Computed values

compound & symmetry & case & theory & remark & result \\
\hline
boron nitride (BN) & F-43m & $\mathrm{P_{B}}$ center, defect charge +1, spin magnetic moment 1 μ$_B$ & HSE & - & distance from P to N (the 3 nearest N) 1.64 Å; stretching force constant between P and N (the 3 nearest N) 24.4 eV/Å²; distance from P to N (the 4th nearest N) 1.74 Å; stretching force constant between P and N (the 4th nearest N) 10.5 eV/Å² \\
indium(III) nitride (InN) & - & $\mathrm{P_{In}}$ center, q = +2 & HSE & - & distance from P to N (the nearest N) 1.71 Å; stretching force constant between P and N (the nearest N) 10.6 eV/Å²; distance from P to N (the 2nd to 4th nearest N) 1.71 Å; stretching force constant between P and N (the 2nd to 4th nearest N) 9.8 eV/Å² \\
beta-silicon nitride & - & $\mathrm{P_{Si}}$ center, -1 charge state, P relaxes to an interstitial-like position next to the vacated site & HSE & its small supercell probably lowers the symmetry & distance from P to N (the nearest N among the neighbors of P and of its starting site) 1.71 Å; stretching force constant between P and N (the nearest N among the neighbors of P and of its starting site) 15.3 eV/Å²; distance from P to N (the 2nd to 3rd nearest N among the neighbors of P and of its starting site) 1.76 Å; stretching force constant between P and N (the 2nd to 3rd nearest N among the neighbors of P and of its starting site) 11.2 eV/Å²; distance from P to N (the 4th nearest N among the neighbors of P and of its starting site) 3.22 Å; stretching force constant between P and N (the 4th nearest N among the neighbors of P and of its starting site) -0.9 eV/Å² \\
gallium(III) nitride (GaN) & - & $\mathrm{P_{Ga}}$ center, q = +2 & r²SCAN & - & distance from P to N (the 4 nearest N) 1.69 Å; stretching force constant between P and N (the 4 nearest N) 12.4 eV/Å² \\
aluminum nitride (AlN) & - & $\mathrm{P_{i}}$ center, q = -1 & GGA-PBEsol & - & distance from P to N (the nearest N) 1.73 Å; stretching force constant between P and N (the nearest N) 21.1 eV/Å²; distance from P to Al (the nearest Al) 2.15 Å; stretching force constant between P and Al (the nearest Al) 15.8 eV/Å²; distance from P to Al (the 2nd nearest Al) 2.17 Å; stretching force constant between P and Al (the 2nd nearest Al) 14.4 eV/Å² \\